formula; space group; system; theory; remark; result
K3GeSe3; No. 12; under biaxial strain of -2.4% in the (010) plane; r2SCAN meta-GGA; -; static dielectric constant 7.9
GaP3; R-3m; -; HSE06 hybrid DFT; -; density of states within about 0.2 eV of the Fermi level 0.087 states/eV per atom
Pt2Na3KH4; No. 115; -; DD-r2SCANH; -; computed band gap 2.92 eV
GaIn5P4As2; No. 156; -; PET-MAD-S 1.6 (machine-learned potential); -; "elastic constant C44 26.52 GPa; Poisson's ratio (Hill average) 0.294; Vickers hardness (empirical estimate) 4.538 GPa; longitudinal speed of sound in a polycrystal 4.567 km/s; transverse speed of sound in a polycrystal 2.465 km/s; elastic Debye temperature 277.7 K"
Cu3HgPd2; No. 123; -; HSE06 hybrid DFT; without LO-TO splitting; highest zone-center phonon frequency 200 cm-1
Cr2WRh9; P-3m1; -; DFT (PBEsol); -; lowest optical phonon at the zone centre (negative if imaginary) 111.0 cm⁻¹
CaSr2SbBr3; No. 123; -; HSE06 hybrid DFT; -; computed band gap 2.23 eV
Mg2LaZnP3; P63/mmc; -; HSE06 hybrid DFT; -; volume 22.7 Å³/atom